According to PBE+D3(BJ), Ta2Ti2S5Se3 [Pm, #6] has a ⟨d⟩ from the Ti site to its 6 NNs of 2.488 Å. At the r2SCAN level, HfTiSe2Te2 [P2/m] shows a ⟨d⟩ from the Ti site to its 6 NNs of 2.663 Å. At the rev-vdW-DF2 level, WTiTe4 [Cm, #8] shows a ⟨d⟩ from the Ti site to its 6 NNs of 2.777 Å. According to r2SCAN, TiWO5 [C2, #5] has a ⟨d⟩ from the Ti site to its 6 NNs of 1.981 Å. According to r2SCAN, Ge3TiO8 [C2/m, #12] has a ⟨d⟩ from the Ti site to its 6 NNs of 1.950 Å. At the PBE level, TiMoS5 [Pm] shows a ⟨d⟩ from the Ti site to its 6 NNs of 2.417 Å. At the r²SCAN+D3(BJ) level, Ti2Sn2S5Se3 [Pm] shows a ⟨d⟩ from the Ti site to its 6 NNs of 2.500 Å. At the r2SCAN level, TiSi3O8 [C2/m, #12] shows a ⟨d⟩ from the Ti site to its 6 NNs of 1.926 Å. At the r2SCAN level, Hf5TiN6 [C2/m] shows a ⟨d⟩ from the Ti site to its 6 NNs of 2.240 Å. At the rev-vdW-DF2 level, TiPtS4 [P2/m] shows a ⟨d⟩ from the Ti site to its 6 NNs of 2.439 Å. According to PBE+D3(BJ), NbTi2Se6 [C2/m, #12] has a ⟨d⟩ from the Ti site to its 6 NNs of 2.546 Å. At the PBEsol level, hafnium titanate [Pc, #7] shows a ⟨d⟩ from the Ti site to its 6 NNs of 1.981 Å.